With DFT-HSE06, we obtain for CaSnS2 [P4/nmm] a formation enthalpy of -1.33 eV/atom.
Calculations on Y5SbBi4 [I4/m] with MACE-MPA-0 (machine-learned potential) yield a formation enthalpy of -0.96 eV/atom.